Simulation summary

We ran r2SCAN+rVV10 on C8H7Cl2NO (P21/c) and found that its mean Bader charge (C) is 0.26 e, its mean Bader charge (H) is 0.14 e, its mean Bader charge (O) is -1.26 e, its mean Bader charge (N) is -1.34 e and its mean Bader charge (Cl) is -0.24 e.
When RbKOs<sub>2</sub>O<sub>8</sub> (I-4m2) is calculated with r²SCAN, the mean Bader charge (Rb) is 0.91 e, the mean Bader charge (K) is 0.91 e, the mean Bader charge (Os) is 2.58 e and the mean Bader charge (O) is -0.87 e.
We ran r²SCAN on Li<sub>3</sub>BaP<sub>2</sub> (C2/m) and found that its mean Bader charge (Li) is 0.86 e, its mean Bader charge (Ba) is 1.27 e and its mean Bader charge (P) is -1.92 e.
When Cs2MnPdBr6 (Fm-3m) is calculated with r2SCAN+U+rVV10, the mean Bader charge (Cs) is 0.85 e, the mean Bader charge (Mn) is 1.36 e, the mean Bader charge (Pd) is 0.66 e and the mean Bader charge (Br) is -0.62 e.